DFT results

Within DFT-PBEsol, FrK3I4 (Cmmm) is found to have a bulk modulus B of 11 GPa.

Hf2ZrSe4Te2 (P3m1) was studied in rVV10, where its bulk modulus B equals 32 GPa.

La2In2TeSe3 (Pm) was studied in PET-OMAD-S (machine-learned potential), where its bulk modulus B equals 54 GPa.

monoclinic AgHg<sub>2</sub>InSe<sub>4</sub> (silver mercury indium selenide) (Cm) was studied in DFT-PBEsol, where its bulk modulus B equals 46 GPa.

Within PET-OMat-S (machine-learned potential), trigonal YInGa<sub>2</sub>N<sub>4</sub> (yttrium indium gallium nitride) (P3m1) is found to have a bulk modulus B of 126 GPa.

Within PET-MAD-S 1.6 (machine-learned potential), rhombohedral Na<sub>2</sub>Li<sub>2</sub>SrP<sub>2</sub> (sodium lithium strontium phosphide) (R-3m) is found to have a bulk modulus B of 36 GPa.

Within PET-OMAD-S (machine-learned potential), Ta3Mo5 (C2) is found to have a bulk modulus B of 232 GPa.

Within DFT-PBEsol, YPt2Pd (P4/mmm) is found to have a bulk modulus B of 179 GPa.

LuSc5N6 (P-3m1) was studied in DFT-PBEsol, where its bulk modulus B equals 207 GPa.

Within DFT-HSE06, tetragonal Sc-Pt-Pd compound ScPtPd<sub>2</sub> (P4/mmm) is found to have a bulk modulus B of 171 GPa.

Within DFT-PBEsol, trigonal CsRbLiRhBr<sub>6</sub> (P3m1) is found to have a bulk modulus B of 12 GPa.

monoclinic Ca<sub>2</sub>HfSnO<sub>6</sub> (calcium hafnium tin oxide) (C2/m) was studied in MACE-MPA-0 (machine-learned potential), where its bulk modulus B equals 153 GPa.

Within PET-OMat-S (machine-learned potential), tetragonal Ti-Ir-Cu-Al compound TiIrCuAl<sub>6</sub> (P4mm) is found to have a bulk modulus B of 97 GPa.

cubic SrTeF<sub>6</sub> (Fm-3m) was studied in DFT-PBEsol, where its bulk modulus B equals 48 GPa.

tetragonal CaNiAlSi<sub>2</sub> (calcium nickel aluminum silicide) (I-4m2) was studied in DFT-HSE06, where its bulk modulus B equals 101 GPa.

Within DFT-HSE06, cubic Ta-Ni compound Ta<sub>3</sub>Ni (Pm-3n) is found to have a bulk modulus B of 215 GPa.